r2SCAN with a full core hole gives an O atom (neighbours Ga at 1.83 Å (which has 4 O), Zn at 2.07 Å (4 O), Zn at 2.07 Å (3 O), In at 2.14 Å (6 O); 3.06 Å from the defect) at an O vacancy (charge +2; the missing O was bonded to 1 In, 1 Ga and 1 Zn; nearest metals Zn at 2.1 Å, In at 2.5 Å, Ga at 3.0 Å, Ga at 3.1 Å and Ga at 3.5 Å) in amorphous InGaZnO4 cooled from the melt at 270 K/ps (remark: such values missed their lab check; a learned potential made the glass) an O K-edge XAS onset shift vs. the same atom in the defect-free structure of 0.70 eV and an O K-edge absorption centroid shift relative to the same atom without the defect of 0.32 eV.